Calculated properties

amorphous InGaZnO4, In atom (with a share of the trapped electrons; neighbours O at 2.10, 2.12, 2.18 and 2.34 Å; nearest metal In at 2.93 Å; 1.58 Å from the defect) at an O vacancy holding one H (charge -1; as H on metal; the missing O was bonded to 2 In, 1 Ga and 1 Zn; nearest metals In at 1.6 Å, In at 2.0 Å, Zn at 2.2 Å, Ga at 3.3 Å and Ga at 3.4 Å) by HSE06 ΔSCF on r2SCAN geometries (remark: not checked against measurements; a learned potential made the glass; metals trap two of the electrons, and in HSE06 such forms are almost never as stable as charge +1; without the cell's charged background, about 0.2 eV higher per unit of positive charge) -> In 3d core-level shift (CLS) from the mean In binding energy in the pristine film -0.50 eV